Task: estimate the r2SCAN+rVV10//rev-vdW-DF2 result for the reaction Si2H6* + F* → SiH3SiH2* + HF* on Si-terminated IrSi(011) (axes b < a < c) precovered with 5.1 F per nm² (in-plane cell area 1.57 nm²) (remark: the same calculation in rev-vdW-DF2 missed its lab check on clean surfaces' barriers; the barrier may be too high, as the path starts above the reactants' lowest state; the saddle has no imaginary mode on a rigid slab; the clean surface's value is doubtful; DFT didn't follow the whole path).
Answer: TS energy shift, covered minus clean surface, gas-referenced 1.71 eV

Q: What does r2SCAN+rVV10//rev-vdW-DF2 give for the reaction Ir(MeCp)(cod)* → Ir(cod)* + (MeCp)* on Ir(111) precovered with 3.7 NH per nm² (1.61 nm² cell, cod: 1,5-cyclooctadiene) (remark: the same calculation in rev-vdW-DF2 missed its lab check on clean surfaces' barriers; the layer has a lower arrangement that the search missed; the barrier may be too high, as the path starts above the reactants' lowest state; the search may have missed a lower arrangement of the layer; the saddle is mainly another motion than the bond's breaking; it binds differently on the clean surface; the clean surface's value is doubtful)?
A: The TS energy shift, covered minus clean surface, gas-referenced is 0.90 eV.

Task: estimate the r2SCAN+rVV10//rev-vdW-DF2 result for the elementary step HI* → H* + I* on F/Mo(110) (F precoverage 10.7 nm⁻²) (in-plane cell area 1.12 nm²) (remark: the same calculation in rev-vdW-DF2 missed its lab check on clean surfaces' barriers; the layer has a lower arrangement that the search missed; the layer rearranges into a higher form than its reference, and a lower one may exist; the saddle is mainly another motion than the bond's breaking; the clean surface's value is doubtful).
Answer: TS energy shift, covered minus clean surface, gas-referenced 0.41 eV

Q: What does RPBE//rev-vdW-DF2 give for the reaction Rh(CH2CHCHCH2)(Cp)* → Rh(Cp)* + CH2CHCHCH2* on Rh(211) precovered with 11.2 H per nm² (in-plane cell area 1.78 nm²) (remark: it binds differently on the clean surface)?
A: The TS energy shift, covered minus clean surface, gas-referenced is 1.25 eV.

Task: estimate the rev-vdW-DF2 result for the reaction Cu(hfac)(cod)* → Cu(cyclo[CCH2CH2CHCHCH2CH2CH])(hfac)* + H* on Al-terminated θ-CuAl2(001) precovered with 3.8 CH3 per nm² (1.83 nm² cell, cod: 1,5-cyclooctadiene, hfac: hexafluoroacetylacetonate) (remark: this method missed its lab check on clean surfaces' barriers; the surface itself rearranges; the search may have missed a lower arrangement of the layer; the barrier may be too low, as DFT didn't follow the whole path; the clean surface was searched harder than the layer; the clean surface's value is doubtful; it binds differently on the clean surface).
Answer: TS energy shift, covered minus clean surface, gas-referenced -0.37 eV

Task: estimate the optB88-vdW//rev-vdW-DF2 result for Si2H6* + Br* → SiH3SiH2* + HBr* at the Si-terminated (10-12) facet of NbSi2 with 6.5 Br per nm² already preadsorbed (in-plane cell area 1.53 nm²) (remark: the same calculation in rev-vdW-DF2 missed its lab check on clean surfaces' barriers; the barrier may be too high, as the path starts above the reactants' lowest state; the surface itself rearranges; the layer rearranges into a higher form than its reference, and a lower one may exist; it binds differently on the clean surface; the clean surface's value is doubtful).
Answer: TS energy shift, covered minus clean surface, gas-referenced 1.90 eV

Q: What does rev-vdW-DF2 give for the surface reaction CH3CH(CH3)OH* → CH3CH(CH2)OH* + H* over Ru(0001) at a Me-amd coverage of 3.1 per nm² (1.59 nm² cell, Me-amd: N,N'-dimethylacetamidinate) (remark: this method missed its lab check on clean surfaces' barriers; the barrier may be too high, as the path starts above the reactants' lowest state; it binds differently on the clean surface; the clean surface's cell may differ in width)?
A: The TS energy shift, covered minus clean surface, gas-referenced is 1.18 eV.

Q: What does RPBE//rev-vdW-DF2 give for the reaction SiH3CH3* → CH3* + SiH3* on Ru/Si-terminated CsCl-type RuSi(110) precovered with 13.4 O per nm² (in-plane cell area 0.97 nm²) (remark: the layer has a lower arrangement that the search missed; the surface itself rearranges; counts from the reactant's rearranged layer; the top may be too high, as its layer is in a higher form than the reactant's; may include a further rebuilding of the surface; it binds differently on the clean surface)?
A: The TS energy shift, covered minus clean surface, gas-referenced is 4.23 eV.